Calculated properties

r2SCAN+SOC predicts that the Va_{Ni}⁰ defect (site 1 of 3) in Mo1 Ni7 (space group P-6m2) (supercell of 24 atoms, under molybdenum-rich conditions) has a ΔEf of 1.4 eV. r2SCAN predicts that the Ba_{Rh}⁰ defect (5-fold site) in Ba1 Ge4 Rh6 (space group P-6m2) (33-atom supercell, referenced to the pure elements) has a ΔEf of 4.5 eV. r2SCAN+D3(BJ)-ATM gives the Cu_{Lu}⁰ defect in Cu2 La1 Lu1 O2 Se2 (space group P4mm) (32-atom supercell, referenced to the pure elements) a ΔEf of 7.4 eV. r2SCAN+rVV10 gives the Va_{Ge}⁰ defect in Ge1 Sn1 V6 (space group Pm-3) (32-atom supercell, referenced to the pure elements) a ΔEf of 5.4 eV.